Compound  Space group  Case  Method  Remark  Formation energy [eV]
HfNbTi3C5  R3m  neutral H interstitial, 40-atom cell, from the pure elements  hybrid DFT (HSE06)  doubtful: it includes the strain energy of another functional's geometry  0.87
tetragonal HfAuAg  No. 129  neutral point defect Ag_Au, 24-atom cell, from the pure elements  LAK  doubtful: it includes the strain energy of another functional's geometry  0.97
trigonal Rh2Pt7  No. 162  neutral point defect V_Rh, 27-atom cell, Rh-rich  PET-OMat-S (machine-learned potential)  -  0.96
trigonal RbLiSiF6  No. 149  neutral point defect O_i, 27-atom cell, from the pure elements  DFT (r2SCAN)  -  2.64
monoclinic KInP  No. 12  neutral point defect Li_i, 36-atom cell, from the pure elements  DFT (PBEsol)  doubtful  0.64
Rb2NaScBr6  I4/m  neutral Br interstitial, 30-atom cell, from the pure elements  r²SCAN+rVV10  doubtful: it includes the strain energy of another functional's geometry  0.86
orthorhombic LiCNS  No. 62  neutral point defect V_S, 32-atom cell, from the pure elements  hybrid DFT (HSE06)  doubtful: it includes the strain energy of another functional's geometry  1.16
hexagonal Ti2Al  No. 194  neutral point defect V_Ti (14-fold site), 36-atom cell, Al-rich  MACE-MPA-0 (machine-learned potential)  -  1.77
monoclinic Fe4CoPdNi2  No. 6  neutral point defect V_Pd (next to 2 Co, 8 Fe and 3 Pd), 48-atom cell, from the pure elements  DFT (r2SCAN)  -  2.18
monoclinic CaSb2F12  No. 5  neutral point defect O_i, 45-atom cell, from the pure elements  SevenNet-0+D3(BJ) (machine-learned potential)  -  2.43
orthorhombic Cs2LiPO4  No. 36  neutral point defect V_Cs (7-fold site), 32-atom cell, from the pure elements  DFT (r2SCAN)  -  4.58
Mg2ZnSb2  P3m1  neutral Zn vacancy, 45-atom cell, from the pure elements  optB88-vdW  doubtful: it includes the strain energy of another functional's geometry  0.50